Within DFT-PBEsol, tetragonal BiLiO2 (space group I4_1/amd, #141) is found to have a density of 7.758 g/cm³, a mean distance to the nearest neighbour of 2.350 Å, a lattice constant a of 4.701 Å, a lattice constant c of 9.605 Å and a mean distance from the Bi site to its 6 nearest neighbours of 2.372 Å.
Within DFT-r2SCAN, Ta2F (space group C2/m) is found to have a density of 13.22 g/cm³, a mean distance to the nearest neighbour of 2.072 Å, a lattice constant a of 4.312 Å, a lattice constant b of 3.371 Å, a lattice constant c of 6.926 Å and a β of the conventional cell of 108.1 °.
monoclinic In2Ag (space group C2/m, #12) was studied in DFT-PBEsol, where its density equals 8.658 g/cm³, its mean distance to the nearest neighbour equals 2.861 Å, its lattice constant a equals 5.655 Å, its lattice constant b equals 3.380 Å, its lattice constant c equals 6.774 Å and its β of the conventional cell equals 90.20 °.
ReO3-type AlF3 (biaxial ε∥ = +1%, (001) plane) was studied in DFT-r2SCAN, where its density equals 2.957 g/cm³, its mean distance to the nearest neighbour equals 1.803 Å, its shortest distance from F to its first shell of neighbours equals 1.791 Å, its longest distance from F to its first shell of neighbours equals 1.814 Å and its strain normal to the (001) plane equals -0.259 %. In the lab, unstrained AlF3 (R-3c) shows a density of 3.07 g/cm³ (288 to 298 K).
NaCl-type ZnSe was studied in DFT-PBEsol, where its density equals 6.555 g/cm³, its mean distance to the nearest neighbour equals 2.634 Å, its lattice constant a equals 5.269 Å and its mean distance from the Zn site to its 6 nearest neighbours equals 2.634 Å. As measured, ZnSe (cubic, F-43m) has a density of 5.266 g/cm³ (300 K).
orthorhombic NiMnFe2B2 (space group Fmm2, #42) was studied in DFT-PBE, where its density equals 7.513 g/cm³, its mean distance to the nearest neighbour equals 2.154 Å, its lattice constant a equals 4.251 Å, its lattice constant b equals 7.166 Å, its lattice constant c equals 7.166 Å and its mean distance from the Mn site to its 15 nearest neighbours equals 2.498 Å.
orthorhombic RuCrAs2 (space group Pmc2_1, #26) was studied in DFT-PBEsol, where its density equals 8.496 g/cm³, its mean distance to the nearest neighbour equals 2.429 Å, its lattice constant a equals 3.444 Å, its lattice constant b equals 6.145 Å, its lattice constant c equals 5.595 Å and its mean distance from the Ru site to its 6 nearest neighbours equals 2.509 Å.
orthorhombic In2Ru3Mn3C2 (space group Pmmm, #47) was studied in DFT-PBEsol (remark: not the ground state), where its density equals 9.448 g/cm³, its mean distance to the nearest neighbour equals 2.138 Å, its lattice constant a equals 3.886 Å, its lattice constant b equals 4.022 Å and its lattice constant c equals 8.116 Å.
trigonal Si6O (space group P-31c, #163) was studied in DFT-PBEsol, where its density equals 3.362 g/cm³, its mean distance to the nearest neighbour equals 2.257 Å, its lattice constant a equals 5.009 Å, its lattice constant c equals 8.387 Å and its mean distance from the Si site to its first shell of neighbours equals 2.257 Å.
Within DFT-PBEsol, orthorhombic AlMnBi2O6 (space group Amm2, #38) is found to have a density of 8.449 g/cm³, a mean distance to the nearest neighbour of 1.945 Å, a lattice constant a of 7.559 Å, a lattice constant b of 5.467 Å, a lattice constant c of 5.668 Å and a mean distance from the Mn site to its 4 nearest neighbours of 1.941 Å.
Fe3O4 (space group Fd-3m) (+1.6% biaxial strain in the (110) plane) was studied in DFT-PBEsol (remark: not the ground state), where its density equals 5.808 g/cm³, its mean distance to the nearest neighbour equals 1.920 Å, its shortest distance from O to its first shell of neighbours equals 1.910 Å, its longest distance from O to its first shell of neighbours equals 1.943 Å and its strain normal to the (110) plane equals -2.132 %. Experiment gives unstrained Fe3O4 (Fd-3m) a density of 5.18 g/cm³ (298 K).
tetragonal Hf2ZrBa3O9 (space group P4/mmm, #123) was studied in DFT-PBEsol, where its density equals 7.731 g/cm³, its mean distance to the nearest neighbour equals 2.247 Å, its lattice constant a equals 4.158 Å, its lattice constant c equals 12.48 Å and its mean distance from the Hf site to its 6 nearest neighbours equals 2.076 Å.
wurtzite GaN (space group P6_3mc, #186) was studied in DFT-PBEsol, where its density equals 6.109 g/cm³, its mean distance to the nearest neighbour equals 1.946 Å, its lattice constant a equals 3.183 Å, its lattice constant c equals 5.186 Å and its mean distance from the Ga site to its 4 nearest neighbours equals 1.948 Å. When it is measured, the density is 6.1 g/cm³ (298 K) and a = 3.19, c = 5.189 Å (wurtzite, 298 K).
Within DFT-PBEsol, trigonal GeTiO4 (space group P-3m1, #164) (ordered, space group P-3m1, 25% unlike pairs) is found to have a density of 2.271 g/cm³ and a mean distance to the nearest neighbour of 1.758 Å.
Within DFT-r2SCAN, cubic Al6La (space group Pm-3m, #221) is found to have a density of 2.275 g/cm³, a mean distance to the nearest neighbour of 2.679 Å, a lattice constant a of 6.033 Å and a mean distance from the Al site to its 5 nearest neighbours of 2.540 Å.
Hf2VTiO8 (space group C222) was studied in DFT-PBEsol, where its density equals 6.491 g/cm³, its mean distance to the nearest neighbour equals 1.954 Å, its lattice constant a equals 5.462 Å, its lattice constant b equals 10.00 Å, its lattice constant c equals 5.465 Å and its mean distance from the V site to its 6 nearest neighbours equals 1.939 Å.